Calculated properties

1. MgO in Fm-3m, N on O's site next to Na on Mg's site, charge +1, spin 1/2, about Cs symmetry, nucleus: Mg with 5 O at 1.93 to 2.15 Å and 1 N at 1.97 Å, 1.97 Å from the atom with the most spin: HSE06 (remark: this charge is never the stable one) quadrupole coupling eQVzz/h of ²⁵Mg 10.8 MHz, field-gradient asymmetry η 0.84, net spin on the atom (in its Voronoi cell) -0.003 electrons, net s spin on the atom (in its PAW sphere) -0.001 electrons, net p spin on the atom (in its PAW sphere) -0.002 electrons, net d spin on the atom (in its PAW sphere) -0.001 electrons